With GGA-PBEsol, we obtain for In replacing Zn (next to 1 Se and 3 Te) in SeTeZn2 in R3m, no. 160 (1 in 14) a substitution energy of 1.41 eV.

Calculations on InAlO3 in R3c with LDA yield a formation energy per atom of -2.67 eV atom⁻¹.